Computed values

Compound	System	Method	Remark	Result
reaction Al(Me-amd)(C2H5)2* → Al(Me-amd)(C2H5)* + C2H5* on Al/Cu-terminated θ-CuAl2(101)	Me-amd: N,N'-dimethylacetamidinate	rev-vdW-DF2	this method missed its lab check	transition-state energy relative to the adsorbed reactant 0.30 eV; transition-state energy relative to the gas-phase reactant -1.17 eV
the reaction AlF2* → AlF* + F* on Al-terminated D023-ZrAl3(110)	-	r²SCAN+rVV10//rev-vdW-DF2	the same calculation in rev-vdW-DF2 missed its lab check	transition-state energy relative to the adsorbed reactant 0.66 eV
the reaction Rh(EtCp)(chd)* → Rh(EtCp)* + chd* on Rh(111) precovered with 7.6 O per nm²	1.57 nm² cell, chd: 1,3-cyclohexadiene	RPBE//rev-vdW-DF2	the layer rearranges into a lower form than its reference; includes a transfer of charge that depends on the cell, and is probably overstated; the layer has a lower arrangement that the search missed; counts from the reactant's rearranged layer; the top may be too high, as its layer is in a higher form than the reactant's; the search may have missed a lower arrangement of the layer; DFT didn't follow the whole path	transition-state energy relative to the adsorbed reactant 1.62 eV
surface reaction Ru(cyclo[C(CH2CH2)CHCHCHCH])(ads) → Ru(ads) + cyclo[C(CH2CH2)CHCHCHCH](ads) on RuAl(110) (Al/Ru termination)	-	r²SCAN+rVV10//rev-vdW-DF2	the same calculation in rev-vdW-DF2 missed its lab check; the saddle has no imaginary mode on a rigid slab; a much lower path may exist; DFT didn't follow the whole path; the slab's lower magnetic state isn't used	transition-state energy relative to the adsorbed reactant 1.71 eV
elementary step *TiBr4 → *TiBr3 + *Br on Si-terminated C54-TiSi2(111) in the presence of 8.8 preadsorbed CH3 per nm²	1.36 nm² surface supercell	rev-vdW-DF2	this method missed its lab check on clean surfaces' barriers; the surface itself rearranges; the layer rearranges into a higher form than its reference, and a lower one may exist; may include a further rebuilding of the surface	transition-state energy relative to the adsorbed reactant 1.50 eV; transition-state energy relative to the gas-phase reactant 0.98 eV
Si2H6* → SiH3SiH2* + H* on Si-precovered Co/Si-terminated CoSi(100) (13.7 Si/nm²)	1.17 nm² surface supercell	r²SCAN+rVV10//rev-vdW-DF2	the same calculation in rev-vdW-DF2 missed its lab check on clean surfaces' barriers; the slab's lower magnetic state isn't used	transition-state energy relative to the adsorbed reactant 0.50 eV; activation barrier for the back reaction starting from separately adsorbed products 1.62 eV; transition-state energy relative to the gas-phase reactant 0.10 eV
the reaction HCOOH* → CHOH* + O* on Mo(110) precovered with 10.7 CO per nm²	1.12 nm² cell	optB88-vdW//rev-vdW-DF2	the same calculation in rev-vdW-DF2 missed its lab check on clean surfaces' barriers	transition-state energy relative to the adsorbed reactant 0.82 eV; activation barrier for the back reaction starting from separately adsorbed products 1.23 eV; transition-state destabilisation relative to the clean surface, both energies referenced to the gas (positive = less stable) 1.51 eV
the reaction HCO* → CH* + O* on Ir(100)	-	rev-vdW-DF2	this method missed its lab check	transition-state energy relative to the adsorbed reactant 0.64 eV
reaction W(C6H6)2* → W(cyclo[CCHCHCHCHCH])(C6H6)* + H* on W(110)	-	RPBE//rev-vdW-DF2	-	transition-state energy relative to the adsorbed reactant 0.66 eV; transition-state energy relative to the gas-phase reactant 0.62 eV
reaction Al(C2H5)2(Cp)* → Al(C2H5)2* + (Cp)* on Al-terminated Ni2Al3(10-11)	-	RPBE//rev-vdW-DF2	an adsorbate's ring lies on the surface, and has nearly left its metal; the barrier may be too low, as DFT didn't follow the whole path	transition-state energy relative to the adsorbed reactant 0.39 eV
AlH(CH3)2* dissociation to AlH(CH3)* and CH3* on Al–Co-terminated CoAl(110) with an adlayer of 14.3 Al atoms nm⁻²	0.91 nm² surface supercell	r²SCAN+rVV10//rev-vdW-DF2	the same calculation in rev-vdW-DF2 missed its lab check on clean surfaces' barriers; it may split as it lands; the slab's lower magnetic state isn't used	transition-state energy relative to the adsorbed reactant 0.15 eV
C2H4* → CH2CH* + H* on Hf/N-terminated HfN(100)	-	RPBE//rev-vdW-DF2	-	transition-state energy relative to the adsorbed reactant 1.15 eV; transition-state energy relative to the gas-phase reactant 0.62 eV
reaction Me-amd* → CH3NC(CH3)NCH2* + H* on Ru(10-15) precovered with 23.6 B per nm²	1.35 nm² cell, Me-amd: N,N'-dimethylacetamidinate	r²SCAN+rVV10//rev-vdW-DF2	the same calculation in rev-vdW-DF2 missed its lab check on clean surfaces' barriers; the surface itself rearranges; the layer rearranges into a higher form than its reference, and a lower one may exist; the barrier may be far too high, as the path may not begin at the reactant's lowest pose; the search may have missed a lower arrangement of the layer; the barrier may be too low, as DFT didn't follow the whole path	transition-state energy relative to the adsorbed reactant 1.30 eV
decomposition of adsorbed SiH2I2 to adsorbed SiH2I and adsorbed I on silicon-terminated TaSi2(10-12) with 11.8 preadsorbed silicon atoms per square nanometer	1.53 nm² surface supercell	r²SCAN+rVV10//rev-vdW-DF2	the same calculation in rev-vdW-DF2 missed its lab check on clean surfaces' barriers	transition-state energy relative to the adsorbed reactant 0.38 eV; activation barrier for the back reaction starting from separately adsorbed products 1.81 eV; transition-state energy relative to the gas-phase reactant -0.30 eV
SiBr2I* → SiBr2* + I* on the Si-terminated Mo5Si3(110) surface	-	optB88-vdW//rev-vdW-DF2	the same calculation in rev-vdW-DF2 missed its lab check; further bonds break past the saddle	transition-state energy relative to the adsorbed reactant 0.16 eV
the reaction Ta((CH3)3CN)(N(CH3)2)2(NH)* → Ta((CH3)3CN)(N(CH3)2)(NH)* + N(CH3)2* on N-terminated ε-TaN(10-11)	-	r²SCAN+rVV10//rev-vdW-DF2	the same calculation in rev-vdW-DF2 missed its lab check	transition-state energy relative to the adsorbed reactant 0.55 eV
surface reaction SiHCl3* → SiCl3* + H* on silicon-terminated CoSi2(111) precovered with 1.8 PF3/nm²	1.12 nm² surface supercell	rev-vdW-DF2	this method missed its lab check on clean surfaces' barriers; DFT didn't follow the whole path	transition-state energy relative to the adsorbed reactant 0.65 eV; transition-state energy relative to the gas-phase reactant 0.17 eV; transition-state destabilisation relative to the clean surface, both energies referenced to the gas (positive = less stable) -0.04 eV
SiH3CH3(ads) → SiH2CH3(ads) + H(ads) on Si-terminated PtSi(011), axes b < a < c, at an Cl precoverage of 6.3 nm⁻²	1.58 nm² surface supercell	r²SCAN+rVV10//rev-vdW-DF2	the same calculation in rev-vdW-DF2 missed its lab check on clean surfaces' barriers; the surface itself rearranges	transition-state energy relative to the adsorbed reactant 0.51 eV; activation barrier for the back reaction starting from separately adsorbed products 0.70 eV; transition-state energy relative to the gas-phase reactant 0.28 eV
reaction SiHCl3* → SiHCl2* + Cl* on Si-terminated MnP-type RhSi(011) (axes b < a < c) precovered with 3.8 PF3 per nm²	1.58 nm² surface supercell	optB88-vdW//rev-vdW-DF2	the same calculation in rev-vdW-DF2 missed its lab check on clean surfaces' barriers	transition-state energy relative to the adsorbed reactant 1.35 eV; transition-state energy relative to the gas-phase reactant 0.77 eV
the reaction CH2CH* → C2H2* + H* on Si-terminated ZrSi2(021) (axes c < a < b)	-	RPBE//rev-vdW-DF2	-	transition-state energy relative to the adsorbed reactant 1.01 eV
reaction Ni(tmeda)Cl2* → Ni(CH3N(CH2)CH2CH2N(CH3)CH3)Cl2* + H* on Ni/Si-terminated NiSi(111) precovered with 5.2 Cl per nm²	1.54 nm² cell, tmeda: tetramethylethylenediamine	optB88-vdW//rev-vdW-DF2	the same calculation in rev-vdW-DF2 missed its lab check on clean surfaces' barriers; the layer rearranges into a higher form than its reference, and a lower one may exist; the search may have missed a lower arrangement of the layer	transition-state energy relative to the adsorbed reactant 2.02 eV; transition-state energy relative to the gas-phase reactant 0.62 eV
reaction iPr-dad* → CH3CH(CH2)NCHCHNCH(CH3)CH3* + H* on Al-terminated NiAl(100)	iPr-dad: 1,4-diisopropyl-1,4-diazabutadiene	r²SCAN+rVV10//rev-vdW-DF2	the same calculation in rev-vdW-DF2 missed its lab check	transition-state energy relative to the adsorbed reactant 1.30 eV; transition-state energy relative to the gas-phase reactant -3.17 eV
the reaction Al(CH3)2Cl* → Al(CH3)2* + Cl* on Al-terminated Al3Ti(110) precovered with 6.4 I per nm²	1.4 nm² cell	rev-vdW-DF2	this method missed its lab check on clean surfaces' barriers; the surface itself rearranges; the layer rearranges into a lower form than its reference; an adsorbed state may be short-lived; the layer has a lower arrangement that the search missed; the saddle has no imaginary mode on a rigid slab; counts from the reactant's rearranged layer; the top may be too high, as its layer is in a higher form than the reactant's	transition-state energy relative to the adsorbed reactant 0.76 eV
the reaction NH2N* → NH2* + N* on Pt(111)	-	optB88-vdW//rev-vdW-DF2	the same calculation in rev-vdW-DF2 missed its lab check	transition-state energy relative to the adsorbed reactant 1.03 eV